DFT results

compound & space group & case & functional & remark & result \\
\hline
SrTiSb2 & R-3m & (11-20) surface, 4.1 Å film & DFT-PBEsol & - & VBM depth below vacuum 4.2 eV \\
IrPd2Te6 & P-31m & (10-10) surface, 18.5 Å film & r2SCAN+SOC & - & near-Fermi-level density of states (DOS, window half-width ≈ 0.2 eV) 0.441 states/eV per atom \\
hexagonal zirconium(II) oxide & P-62m & (10-10) face, 16.7 Å thick film & MACE-MPA-0 (machine-learned potential) & - & surface energy γ 0.8 J/m² \\
YInSe2 & R3m & (11-20) face, 8.1 Å thick film & DFT (r2SCAN) & - & VBM depth below vacuum 4.7 eV \\
La5PSb4 & I4/mmm & (110) face, 12.7 Å thick film & r2SCAN+D4 & - & surface energy γ 0.6 J/m² \\
CaMnFeSi2 & I-4m2 & (100) face, 7.7 Å thick film & BLYP & - & near-Fermi-level density of states (DOS, window half-width ≈ 0.2 eV) 0.728 states/eV per atom; largest local magnetic moment (spin contribution) 3.143 μB \\
MgTiTa & P4/nmm & - & vdW-DF3-opt1 & - & B0 82 GPa \\
ZrCo3Si2 & P6/mmm & Sn substituting for Si, 1 in 12 & DFT (LDA) & doubtful: it includes the strain energy of another functional's geometry & ΔE_sub 2.7 eV \\
MgLa2Zn3In4 & P-4m2 & neutral In-on-Zn antisite (4-fold site), 30-atom supercell, referenced to the pure elements & DFT-PBEsol & - & E_f -0.3 eV \\
Pd5Cu2Sb & I4/mmm & (100) surface, 4.0 Å film & DFT-PBEsol & - & surface energy γ 1.6 J/m² \\
KAsSe2 & Cc & I substitutional on Se (site 2 of 4), 1-in-16 replacement & DFT-PBEsol & - & lattice parameter a 7.807 angstrom; unit-cell edge length b 10.54 angstrom; c-axis lattice parameter 12.57 angstrom; change in cell volume per atom 0.818 % \\
Ru2CoCuAl4 & P4mm & - & DFT-PBEsol & - & lattice parameter a 2.978 angstrom; c-axis lattice parameter 11.43 angstrom; mass density 7.083 g/cm^3; ⟨dNN⟩ 2.512 angstrom; minimum distance between any two atoms 2.445 angstrom \\
TiNbZnSn & Pmmm & neutral Sn vacancy, simulation box of 32 atoms & hybrid DFT (HSE06) & - & near-Fermi-level density of states (DOS, window half-width ≈ 0.4 eV) 0.428 states/eV per atom \\
Zn3SSeTe & Imm2 & - & r2SCAN+D3(BJ) & - & directional harmonic mean hole mass ⟨1/mh*⟩⁻¹ 0.295 m0 \\
Rb2Cu2TiS4 & P42/mcm & Cd substitutional on Cu, 1-in-8 replacement & DFT-PBEsol & doubtful: the moment doesn't fit the electron count, so bands are partly filled on this k-mesh & M_tot per cell 0.778 μB; largest local magnetic moment (spin contribution) 0.214 μB \\
Pd3Al & I4/mcm & - & DFT-PBEsol & - & elastic constant C33 243.1 GPa; elastic constant C44 67.02 GPa; νH 0.377; polycrystalline P-wave velocity 5.013 km/s; S-wave velocity of the polycrystalline material 2.230 km/s; Debye temperature ΘD from the average sound velocity 308.7 K \\
Hg5ZnS6 & P3m1 & neutral native Hg interstitial, 36-atom supercell, referenced to the pure elements & DFT (r2SCAN) & - & E_f 1.4 eV \\
ZrSHBr & - & neutral Br vacancy in a sheet, simulation box of 48 atoms & DFT (r2SCAN) & doubtful & EA 5.5 eV \\
Zr2IrCo3 & R-3m & Cu substitutional on Ir, 1-in-4 replacement & DFT (r2SCAN) & doubtful: two programs disagree under PBEsol & M_tot per cell 14.68 μB \\
Heusler TiCu2In & Fm-3m & neutral Cu vacancy, 32-atom cell & DFT (r2SCAN) & - & mean radial displacement of the defect's first coordination shell (positive outward) -0.067 angstrom; maximum host-atom displacement Δr_max 0.075 angstrom \\
Rb2NaMnF6 & I4/mmm & Co substitutional on Mn, 1-in-4 replacement & DFT (r2SCAN) & doubtful: the moment doesn't fit the electron count, so bands are partly filled on this k-mesh & M_tot per cell 15.19 μB; largest local magnetic moment (spin contribution) 3.348 μB \\
Zr3TiTe8 & R-3m & - & HSE06+D3(BJ) & doubtful: it includes the strain energy of another functional's geometry & formation energy per atom -0.9 eV per atom \\
NbAgIn2 & P4/mmm & Mg substitutional on Ag, 1-in-8 replacement & r2SCAN+D3(BJ)-ATM & - & ΔE_sub 0.0 eV \\
Ni3Sn-type Ni3In & - & (10-10) face, 4.6 Å thick film & PBEsol+DMFT & - & largest paramagnetic-state d-shell local moment at long times 0.378 μB; largest instantaneous d-electron local moment 1.023 μB; quasiparticle mass enhancement 2.252 \\
NbNiSi2 & P4/nmm & - & WC & - & near-Fermi-level density of states (DOS, window half-width ≈ 0.2 eV) 0.735 states/eV per atom; largest local magnetic moment (spin contribution) 0.025 μB \\
NbW2MoCo8 & P3m1 & neutral Mo-on-W antisite (next to 12 Co, 1 Mo and 3 W), simulation box of 36 atoms & vdW-DF2 & - & near-Fermi-level density of states (DOS, window half-width ≈ 0.4 eV) 1.519 states/eV per atom \\
Ba3Cr2O8 & R-3m & Mn substituting for Cr, 1 in 4 & DFT-PBEsol & - & lattice parameter a 5.677 angstrom; c-axis lattice parameter 21.22 angstrom; doped-site bond distance d_avg, averaged over the 4 nearest neighbours 1.689 angstrom; change in cell volume per atom -0.193 % \\
KTlCu2Cl4 & I222 & - & N12 & - & theoretical minimum direct energy gap 3.031 eV \\
GaAl5N4P2 & Cm & neutral Al-on-P antisite (site 2 of 2), simulation box of 24 atoms & DFT (r2SCAN) & doubtful & M_tot per cell 0.375 μB; largest local magnetic moment (spin contribution) 0.063 μB \\
W2CrS4Se2 & P3m1 & neutral Se-on-W antisite (site 2 of 2), 36-atom cell, from the pure elements & DFT (LDA) & doubtful: it includes the strain energy of another functional's geometry & E_f 6.5 eV \\
CaV2O5 & P21/m & Li substitutional on Ca, 1-in-4 replacement & BLYP & doubtful & M_tot per cell 0.005 μB; largest local magnetic moment (spin contribution) 0.911 μB \\
CaMgIn & I4/mmm & - & DFT (LDA) & - & near-Fermi-level density of states (DOS, window half-width ≈ 0.4 eV) 0.653 states/eV per atom \\